DFT results

monoclinic C$_{12}$H$_{10}$O$_{2}$PbS$_{2}$ [P2$_{1}$/c] was studied in r2SCAN+rVV10, where its formation energy from the elements equals -0.17 eV per atom.
cubic Ga$_{4}$As$_{3}$N [P$\bar{4}$3m] was studied in r2SCAN, where its formation energy from the elements equals -0.28 eV per atom.
tetragonal MgHgCd$_{2}$Se$_{4}$ (magnesium mercury cadmium selenide) [I$\bar{4}$2m] was studied in r2SCAN+rVV10, where its formation energy from the elements equals -0.78 eV per atom.
cubic Ba$_{2}$MnTeO$_{6}$ [Fm$\bar{3}$m] was studied in r2SCAN+U, where its formation energy from the elements equals -2.41 eV per atom.